First-principles data

a collision-limit estimate on CCSD(T)//PBE0-D3(BJ) with Lindemann falloff predicts that the gas-phase reaction IrH(PF3)4 → IrH(PF3)3 + PF3 (remark: not checked against measurements) has a log10 of the upper limit to the rate constant in s⁻¹ at 300 °C in 100 Pa of N2 of 5.6.